compound	symmetry	theory	remark	HSE06-calculated average altermagnetic (AM) splitting of opposite-spin bands [eV]
MnSiP2	I-42d	a study of an altermagnet's splitting in HSE06 (with r2SCAN+rVV10's k-mesh correction)	from a coarse k-mesh	0.049
NiPdF4	No. 113	a study of an altermagnet's splitting in HSE06 (with r2SCAN's k-mesh correction)	from a coarse k-mesh	0.041
Mn2SiO4	No. 122	a study of an altermagnet's splitting in HSE06 (with r2SCAN+U's k-mesh correction)	from a coarse k-mesh	0.028
RbMn2P2H	Cmcm	a test of r2SCAN's magnetic order (no splitting calculated)	-	0.000
CeMnAsO	No. 129	a test of r2SCAN's magnetic order (no splitting calculated)	-	0.000
NbVF6	P-1	a test of r2SCAN+U's magnetic order (no splitting calculated)	-	0.000
Mn2FeCl6	No. 58	a study of an altermagnet's splitting in HSE06 (with r2SCAN+U's k-mesh correction)	from a coarse k-mesh	0.085
Fe2SiO4	No. 62	a study of an altermagnet's splitting in HSE06 (with r2SCAN+U's k-mesh correction)	from a coarse k-mesh	0.003
CoBO3	No. 167	a test of r2SCAN+U's magnetic order (no splitting calculated)	-	0.000
Mn2OCl2	No. 22	a test of r2SCAN's magnetic order (no splitting calculated)	-	0.000
YCrS3	No. 62	a test of r2SCAN's magnetic order (no splitting calculated)	-	0.000
Cs2MnCl4F2	No. 139	a test of r2SCAN+U+rVV10's magnetic order (no splitting calculated)	-	0.000
Cs2BeCo2Te4	No. 134	a study of an altermagnet's splitting in HSE06 (with r2SCAN+rVV10's k-mesh correction)	from a coarse k-mesh	0.068
BeCoO2	No. 33	a test of r2SCAN+U's magnetic order (no splitting calculated)	-	0.000
V2F5	C2/c	a test of r2SCAN+U+rVV10's magnetic order (no splitting calculated)	-	0.000
CrOsO4	Pnc2	a study of an altermagnet's splitting in HSE06 (with r2SCAN+U's k-mesh correction)	-	0.038
TlCuMnF6	C2/c	a test of r2SCAN's magnetic order (no splitting calculated)	-	0.000
Ba2Mn2Sb2O	No. 194	a test of r2SCAN's magnetic order (no splitting calculated)	-	0.000
NaMnCl3	No. 182	a study of an altermagnet's splitting in HSE06 (with r2SCAN+U's k-mesh correction)	from a coarse k-mesh	0.036
BaNdFe2O5	No. 123	a test of r2SCAN+U's magnetic order (no splitting calculated)	-	0.000
Co2RhCl6	No. 58	a study of an altermagnet's splitting in HSE06 (with r2SCAN+rVV10's k-mesh correction)	-	0.198
V2SbI	No. 187	a study of an altermagnet's splitting in HSE06 (with r2SCAN's k-mesh correction)	from a coarse k-mesh	0.078
RbCuCl2F	No. 140	a test of r2SCAN's magnetic order (no splitting calculated)	-	0.000
Na2RuTaO6	No. 14	a study of an altermagnet's splitting in HSE06 (with r2SCAN's k-mesh correction)	-	0.021
NaFeCl4	No. 19	a study of an altermagnet's splitting in HSE06 (with r2SCAN+U's k-mesh correction)	from a coarse k-mesh	0.008
Cs2Cu4ClF11	No. 5	a study of an altermagnet's splitting in HSE06 (with r2SCAN's k-mesh correction)	from a coarse k-mesh	0.053
OsO2F	No. 19	a study of an altermagnet's splitting in HSE06 (with r2SCAN+rVV10's k-mesh correction)	-	0.016
AgMgO2	I4/mcm	a study of an altermagnet's splitting in HSE06 (with r2SCAN's k-mesh correction)	-	0.007
GaRuO4	No. 109	a study of an altermagnet's splitting in HSE06 (with r2SCAN's k-mesh correction)	from a coarse k-mesh	0.114
LiCa2FeN2	No. 121	a test of r2SCAN's magnetic order (no splitting calculated)	-	0.000
BiMnO(AsO4)	P-1	a test of r2SCAN+U's magnetic order (no splitting calculated)	-	0.000
BaSr2RuO6	P21	a test of r2SCAN's magnetic order (no splitting calculated)	-	0.000